First-principles data

1. HfNb3S6 [R-3]: MACE-MPA-0 (machine-learned potential) formation enthalpy -1.06 eV per atom
2. VPbO2 [R-3m], +3% uniaxial strain along [1-100], other dimensions held: DFT-LDA total magnetic moment per atom 0.43 μB per atom
3. NaLiCuPS4 [I-4], +0.8% biaxial strain in the (001) plane: hybrid DFT (HSE06) theoretical Eg^dir 3.278 eV
4. La2RhCuC [P4/mmm]: hybrid DFT (HSE06) bulk elastic modulus 94 GPa
5. Mg2Zn2OTe3 [Cm]: DFT (r2SCAN) mean atomic volume 25.0 Å3/atom
6. Ta3Se [Pm-3n]: OFR2 mean atomic volume 17.0 Å3/atom
7. Ta2In [I4/mmm]: PET-OMat-S (machine-learned potential) lowest ω_opt(Γ) (< 0 if imaginary) 140.7 1/cm
8. LaCu2Si [R-3m], on the lattice of LaNi2Si: DFT (PBEsol) theoretical Eg 0.00 eV